First-principles data

Q: What does transition-state theory on optB88-vdW//r²SCAN+rVV10 (no better than guessing on published processes) give for the initial uptake of (1-ethyl-1,4-cyclohexadiene)(ethylbenzene)ruthenium with no inhibitor on bare Ru(0001) against ZrO₂(-111) (monoclinic, hydroxylated, 4.5 bridging OH per nm²) (precursor gas at 10 Pa) (remark: r2SCAN+rVV10 missed its lab check on sticking probabilities; first steps on ideal surfaces, not a film's selectivity; the limits are for a further step that takes 1 s or no time; this approach missed its lab check on selectivity; uptake on Ru(0001) may be too high; uptake on ZrO2 may be too low)?
A: The lower bound on log10 of the ratio of uptake rates, Ru(0001) to ZrO₂, at 150 °C is 7.6, the lower bound on log10 of the ratio of uptake rates, Ru(0001) to ZrO₂, at 250 °C is 7.3, the lower bound on log10 of the ratio of uptake rates, Ru(0001) to ZrO₂, at 350 °C is 7.1, the upper limit of the common logarithm of the uptake rate on Ru(0001) divided by that on ZrO₂, 150 °C is 12.4, the upper limit of the common logarithm of the uptake rate on Ru(0001) divided by that on ZrO₂, 250 °C is 13.8 and the upper limit of the common logarithm of the uptake rate on Ru(0001) divided by that on ZrO₂, 350 °C is 14.1.